compound; space group; case; theory; remark; result
KAgMnCl₆; P312; -; HISS; -; "mh* (harmonic average over directions) 3.886 mₑ; largest atomic spin magnetic moment 3.367 μ_B"
AgF₂H; R3̄m; -; DFT (LDA); doubtful; mh* (harmonic average over directions) 4.939 mₑ
ordered Sn₀.₅Ge₀.₅; Amm2; under uniaxial strain of -1.5% in the [100] direction; GFN1-xTB (tight binding); -; mean atomic volume 20.0 Å³/atom
InAl7As7Bi; Cm; -; hybrid DFT (HSE06); -; theoretical electronic band gap 1.41 eV
Ba₃SSe₂; Immm; applied [001]–[100] shear of +3%; TASK; -; mh* (harmonic average over directions) 0.625 mₑ
Cr₂B₃; Cmcm; under uniaxial strain of +1% in the [010] direction; DFT-PBEsol; -; theoretical electronic band gap 0.00 eV
C₈H₃₂N₄O₁₆P₄; I4̄; external pressure of 4 GPa; rVV10; without LO-TO splitting; ω_max(Γ) 3342 cm^-1
Mn2GeI6; C2/m; -; HISS; -; "mh* (harmonic average over directions) 0.710 mₑ; largest atomic spin magnetic moment 4.736 μ_B"